DFT results

[LAK on r2SCAN geometries] amorphous oxide of In and Ga in the atomic ratio 1:1, O atom (bonded to 3 In and 1 Ga; 2.89 Å from the defect) at an O vacancy with one H 2.1 Å away (charge -1; as H on metal; the missing O was bonded to 2 In and 1 Ga; the metals nearest to the vacant site are Ga at 1.6 Å, In at 2.0 Å, In at 2.2 Å, In at 3.7 Å and Ga at 3.7 Å) (remark: such values missed their lab check; a learned potential made the glass; it may ionize in a larger cell; metals trap two of the electrons, and in HSE06 such forms are almost never as stable as charge +1): C_Q(¹⁷O) = 1.58 MHz